Calculated properties

| crystal | symmetry | theory | result |
|---|---|---|---|
| K3PtP2 | C2/c | r2SCAN+rVV10 | ΔHf -0.54 eV/atom |
| Ni9RuGa2 | P4/mmm | r2SCAN | 450 nm reflectance 63 %; 550 nm reflectance 68 %; 633 nm reflectance 70 %; 650 nm reflectance 70 % |